{"compound": "Ba2Sr3CaMg2Si4O16", "space_group": "Pm", "system": "negative charge carriers (e⁻)", "method": "HSE06+SOC", "max. power factor/τ (Seebeck magnitude ≥ 100 μV/K, T = 600 K) [×10¹⁰ W/(m K² s)]": 8.2}
{"compound": "Ba2ScO3F", "space_group": "I4mm", "system": "valence-band holes", "method": "HSE06+SOC", "maximum S²σ/τ at 300 K [×10¹⁰ W/(m K² s)]": 9.0, "maximum S²σ/τ at 600 K [×10¹⁰ W/(m K² s)]": 23, "maximum S²σ/τ at 900 K [×10¹⁰ W/(m K² s)]": 34}
{"compound": "BaErCuS3", "space_group": "Cmcm", "system": "valence-band holes", "method": "HSE", "max. power factor/τ (Seebeck magnitude ≥ 100 μV/K, T = 300 K) [×10¹⁰ W/(m K² s)]": 8.3}
{"compound": "BiScTe3", "space_group": "R3m", "system": "valence-band holes", "method": "r²SCAN+SOC", "remark": "The undoped crystal's own electrons and holes change the coefficient by 10 μV/K or more up to 10¹⁹ per cm³ at 300 K, up to 10¹⁹ at 600 K and up to 10²⁰ at 900 K, and the second set's often at heavier doping and lower temperature too. Those values hang on the gap, and on giving electrons and holes the same relaxation time. r2SCAN usually makes a gap too narrow. HSE06 gives these bands a gap of 0.03 eV", "max. power factor/τ (Seebeck magnitude ≥ 100 μV/K, T = 600 K) [×10¹⁰ W/(m K² s)]": 16}